First-principles data

Lu<sub>2</sub>ZrO<sub>5</sub> (space group Cmcm) / DFT-r2SCAN / enthalpy of formation: -3.79 eV atom⁻¹
Sc2RuZn3 (space group P63/mmc) / DFT-r2SCAN / modulus of rigidity: 41 GPa / Young's modulus (Y): 111 GPa